| Formula | Symmetry | Case | Method | Remark | Result |
|---|---|---|---|---|---|
| BaSr$_{2}$AsN | P4/mmm, #123 | hole carriers | r2SCAN + spin-orbit coupling | The undoped crystal's own electrons and holes change the coefficient by 10 μV/K or more up to 10¹⁹ per cm³ at 300 K, up to 10²⁰ at 600 K and up to 10²⁰ at 900 K, and the second set's often at heavier doping and lower temperature too. Those values, of which some even have their sign reversed, hang on the gap, and on giving electrons and holes the same relaxation time. r2SCAN usually makes a gap too narrow. HSE06 gives these bands a gap of 0.50 eV | maximum power factor per unit relaxation time (PF/τ) at 300 K 10 ×10¹⁰ W/(m K² s); maximum power factor per unit relaxation time (PF/τ) at 600 K 31 ×10¹⁰ W/(m K² s); maximum power factor per unit relaxation time (PF/τ) at 900 K 54 ×10¹⁰ W/(m K² s) |
| neodymium manganese aluminum sulfide Nd3MnAlS7 | P6_3, no. 173 | at 600 K | r²SCAN | - | third-order force as a percentage of the second-order force for classical thermal displacements 25; percent of heat-carrying phonon scattering due to four-phonon processes 8; percent of lattice heat conduction due to interband phonon tunneling 27 |